VW3B4 (Pmm2) / r2SCAN / N_3d(E_F) of V in states/(eV·V atom) 1.10 / N_5d(E_F) of W in states/(eV·W atom) 0.59 / N_2p(E_F) of B in states/(eV·B atom) 0.086
Fe5Co3 (P2/m, No. 10) / r2SCAN / N_3d(E_F) of Fe in states/(eV·Fe atom) 0.31 / N_3d(E_F) of Co in states/(eV·Co atom) 0.22